First-principles data

With PBEsol, we obtain for Cu₂MgGeSe₄ [I4̄2m, tetragonal] (+1.5% [001] uniaxial strain) a strain energy E_s of 0.614 meV per atom and a uniaxial normal stress (compression negative) of 0.597 GPa.